DFT results

When S migration by the interstitial mechanism in CoAl (Pm-3m) (at the highest saddle for diffusion in three dimensions, S next to 2 Co and 3 Al) is calculated with r2SCAN (remark: run without spin, though r2SCAN would give the crystal moments), the minimum S-Co distance is 1.95 Å, the minimum S-Al distance is 2.02 Å, the S offset from the nearest ideal Al position is 1.38 Å and the S jump distance is 1.27 Å.